Computed values

We ran DFT-PBE on orthorhombic Pb2InNbO6 [Amm2] and found that its effective mass of electrons is 0.78 m₀.
We ran DFT-PBEsol on tetragonal Ga3B2N5 [I-4m2] (under +3% shear between [001] and [110]) (remark: doubtful) and found that its effective mass of electrons is 0.44 m₀.
When LuScO3 [R3m] is calculated with DFT-PBEsol, the effective mass of electrons is 0.89 m₀.
We ran DFT-PBE on tetragonal MnO2 [P4_2nm] and found that its effective mass of electrons is 1.35 m₀.
When trigonal ordered Sc0.25Ga0.5Al0.25N [P3m1] (biaxially strained by +2.4% in the (0001) plane) is calculated with DFT (LDA), the effective mass of electrons is 0.22 m₀.
When monoclinic ordered In0.75Al0.25P [Cm] (fixed Ga3AlP4 cell) is calculated with r2SCAN+D3(BJ), the effective mass of electrons is 0.33 m₀.
We ran PBE+D3(BJ) on rhombohedral InLiH2F2 [R3m] and found that its effective mass of electrons is 0.53 m₀.
When trigonal ordered W0.25Mo0.75S1.75Se0.25 [P3m1] (biaxially strained by +1% in the (0001) plane) is calculated with r2SCAN+rVV10, the effective mass of electrons is 0.61 m₀.
When Zn2SSe [P3m1] (-3% biaxial strain in the (0001) plane) is calculated with DFT-PBE, the effective mass of electrons is 0.14 m₀.
When trigonal ordered W0.5Mo0.5S0.75Se1.25 [P3m1] ((0001) biaxial strain, ε_∥ = -3%, ε_⊥ = 0) is calculated with GFN1-xTB (tight binding), the effective mass of electrons is 0.78 m₀.
When CdZnS2 [Pm] (+0.75% biaxial strain in the (001) plane) is calculated with DFT-PBEsol, the effective mass of electrons is 0.14 m₀.
When monoclinic Ga7N2P3As2 [Cm] is calculated with DFT (LDA), the effective mass of electrons is 0.07 m₀.